First-principles data

Within r2SCAN, Hf₃KTe₆ (C2/m) is found to have a signed spin polarisation of the current (majority +, minority −) of 0.00 %, a minimum plasma frequency over all directions of 0.29 eV, an ωp (maximum over directions) of 3.00 eV, a resistivity–mean free path product of 41.2 10⁻¹⁶ Ω m², a ρλ figure of merit along the optimum axis of 27.5 10⁻¹⁶ Ω m² and a root mean square Fermi velocity of 4.92 10⁵ m/s. Within an optimally tuned hybrid with spin-orbit coupling, SnCd₂SiAs₄ (I4̄) is found to have a calculated bandgap of 0.73 eV.